Simulation summary

tetragonal Al4C2SSe (space group I-4, #82) was studied in GGA-PBEsol, where its lowest optical phonon at the zone centre (negative if imaginary) equals 157.5 cm⁻¹, its mean electronic relative permittivity equals 7.091 and its long-wavelength refractive index (mean over directions) equals 2.663.